* GaN, Hg_Ga: DD-RSH-CAM (remark: a charge may not be stable; this method missed its lab check on levels) ZPL position for electron capture by a center of charge 0 2.53 eV, reorganisation energy λ for electron capture by a centre of charge 0 0.45 eV, ⟨ħω⟩ (e⁻ capture, initial q = 0) 59 meV, Huang–Rhys factor (lower bound) for electron capture in the 0 charge state 7.7, classical barrier height Eb for radiationless electron capture at defect charge 0 2.42 eV, vertical emission energy for radiative electron capture by the 0 state 2.09 eV
* CoSi2 (Fm-3m, #225), Ga_Si: r2SCAN (remark: not checked against measurements) ΔEf relative to the most stable Ga site (Co-rich limit set by E_f = 0 for a native defect) 0.00 eV, ΔEf relative to the most stable Ga site (Si-rich limit set by E_f = 0 for a native defect) 0.38 eV, ΔEf relative to the most stable Ga site (midpoint chemical potentials) 0.00 eV
* aqueous reaction of H2SO4 with Si(NHSiH3)2F–NHSiH3 (a molecular model of silicon nitride) to cleave the Si–N linkage, associative route in 1 M pre-associated etchant with 3 extra explicit solvent waters: r²SCAN-D4/SMD//B3LYP-D4 (remark: this method missed its lab check) G(reactant complex) − G(separated reactants) at 25 °C 12.6 kJ/mol, G_rel of the 1st TS (Si–O formation with 2-fold H transfer, 25 °C, separated reactants as reference) 26.0 kJ/mol, Gibbs energy of the addition intermediate at 25 °C measured from the isolated reactants 5.1 kJ/mol, ΔG‡(TS2) with respect to the separated reactants for Si–N bond scission at 25 °C 14.7 kJ/mol, G(product complex) − G(separated reactants) at 25 °C -51.0 kJ/mol
* bare Ru(0001) vs. methylated a-SiO2 as a SiOCH model (2.8 nm⁻² Si-CH3, 1.4 nm⁻² OH), initial uptake of (ethylcyclopentadienyl)(pyrrolyl)ruthenium after the inhibitor aniline (100 Pa; a layer with a one-molecule gap in each cell wherever it stays), precursor pressure at the surface 10 Pa: transition-state theory on optB88-vdW//r²SCAN+rVV10 (no better than guessing on published processes) (remark: r2SCAN+rVV10 missed its lab check on sticking probabilities; first steps on ideal surfaces, not a film's selectivity; one patch of a glass that a learned potential made; the slab may have a lower form; this approach missed its lab check on selectivity; uptake on Ru(0001) may be too high; uptake on SiOCH is rough) log10 uptake rate on Ru(0001) minus log10 uptake rate on SiOCH at 150 °C 10.0, log10 uptake rate on Ru(0001) minus log10 uptake rate on SiOCH at 250 °C 8.2, log10 uptake rate on Ru(0001) minus log10 uptake rate on SiOCH at 350 °C 7.0